Simulation summary

Compound; Space group; System; Theory; Result
Ca2PbBr6; #12; two-dimensional structure, 2 layers; HSE06+D3; "nearest-neighbor distance averaged over all atoms 2.927 Å; separation of the outermost nuclei along the surface normal 9.727 Å; average interlayer spacing 6.458 Å"
RbNa2Bi(010) surface; #59; 10.8 Å film; hybrid DFT (HSE06); "nearest-neighbor distance averaged over all atoms 3.357 Å; slab thickness d between the centres of the outermost atoms 10.32 Å; shortest interatomic distance 3.189 Å"
Sc5NO5; C2/m; (100) surface, 14.0 Å film; DFT (r2SCAN); "nearest-neighbor distance averaged over all atoms 2.111 Å; slab thickness d between the centres of the outermost atoms 12.58 Å; shortest interatomic distance 1.993 Å"
Ca4PdIn; C2/c; (001) surface, 11.2 Å film; DFT (r2SCAN); "nearest-neighbor distance averaged over all atoms 2.979 Å; slab thickness d between the centres of the outermost atoms 10.60 Å; shortest interatomic distance 2.793 Å"
NbWMo(100) surface; #107; 11.1 Å film; DFT (r2SCAN); "nearest-neighbor distance averaged over all atoms 2.671 Å; slab thickness d between the centres of the outermost atoms 9.755 Å; shortest interatomic distance 2.513 Å"
NaIn2I3(001) surface; #71; 21.5 Å film; hybrid DFT (HSE06); "nearest-neighbor distance averaged over all atoms 3.312 Å; slab thickness d between the centres of the outermost atoms 19.57 Å; shortest interatomic distance 3.127 Å"
strontium sulphite(010) surface; #11; 5.3 Å film; DFT (r2SCAN); "nearest-neighbor distance averaged over all atoms 1.720 Å; slab thickness d between the centres of the outermost atoms 4.844 Å; shortest interatomic distance 1.495 Å"
Sc3AlN4; Pmmn; (010) surface, 11.1 Å film; hybrid DFT (HSE06); "nearest-neighbor distance averaged over all atoms 2.142 Å; slab thickness d between the centres of the outermost atoms 8.902 Å; shortest interatomic distance 2.051 Å"